First-principles data

AlHF adsorbed on Al/Ir-terminated IrAl(110) by rev-vdW-DF2 (remark: a bond is so stretched that an adsorbate may be little more than its pieces) → shortest Al-Ir distance (adsorbate Al, surface Ir) 2.38 Å, shortest Al(adsorbate)–Al(surface) bond length 2.92 Å, shortest H-Ir distance (adsorbate H, surface Ir) 1.64 Å, r(Al–F) within the adsorbate 1.66 Å